Simulation summary

r²SCAN+D3(BJ) run on wurtzite-derived ZnSiN2, +0.5% biaxial strain in the (001) plane finished: ε_s = 9.3
r²SCAN+D3(BJ) run on AgAlO2 (P63/mmc) finished: ε_s = 10.0